Task: estimate the r²SCAN+rVV10 result for the reaction W(CO)6 → W(CO)5* + CO* at a full inhibitor layer of aniline (bound by aniline → C6H6N* + ½ H2; 2.7 per nm²), less one molecule per cell, on pristine W(110) (1.48 nm² periodic slab model) (remark: not checked against measurements; other bonds change too).
Answer: reaction energy (from the separated reactants to the adsorbed products) -4.31 eV

Q: What does r²SCAN+rVV10 give for the reaction Hf(NMe2)4 → Hf(NMe2)3* + NMe2* (Hf(NMe2)4 = tetrakis(dimethylamido)hafnium) at a full inhibitor layer of phenol (bound by phenol → C6H5O* + ½ H2; 2.5 per nm²) on bare Ru(0001) (1.57 nm² cell) (remark: not checked against measurements; from a constrained structure, not a true saddle; the inhibitors move aside, over an unknown barrier)?
A: The transition-state energy (relative to the separated reactants) is 1.01 eV, the activation barrier (from the adsorbed state) is 1.94 eV and the shift of the transition-state energy by the inhibitor (inhibited less uninhibited surface, each at its best site) is 4.21 eV.

Q: What does transition-state theory on rev-vdW-DF2//r²SCAN+rVV10 give for the reaction O-H* + ZnEt2 → O-ZnEt* + C2H6 (ZnEt2 = diethylzinc) at a full inhibitor layer of butanethiol (bound by BuSH + OH* → C4H9S* + H2O; 3.3 per nm²), less one molecule per cell, on a-HfO2 with a surface OH coverage of 6.7 per nm² (at a gas pressure of 10 Pa, in a 1.19 nm² simulation cell) (remark: not checked against measurements; one patch of a glass that a learned potential made; with estimated vibrations)?
A: The Arrhenius activation energy of the reaction from the adsorbed state (250 °C) is 0.45 eV, the log10 of the rate constant of the reaction from the adsorbed state in s⁻¹ (250 °C) is 7.8, the log10 of the reverse rate constant in s⁻¹ (250 °C) is -3.6, the Arrhenius activation energy of desorption of the gaseous product (250 °C) is 0.22 eV, the log10 of the rate constant of desorption of the gaseous product in s⁻¹ (250 °C) is 12.4 and the log10 of the reaction probability per collision (250 °C) is -5.0.

Task: estimate the r²SCAN+rVV10 result for the reaction Mo(CO)6 → Mo(CO)5* + CO* at a full inhibitor layer of 1-octanethiol (bound by OctSH → C8H17S* + ½ H2; 5.6 per nm²) on bare TiN(100) (1.78 nm² cell) (remark: not checked against measurements; from a constrained structure, not a true saddle; other bonds change too).
Answer: transition-state energy (relative to the separated reactants) 8.32 eV, activation barrier (from the adsorbed state) 8.63 eV and shift of the transition-state energy by the inhibitor (inhibited less uninhibited surface, each at its best site) 9.40 eV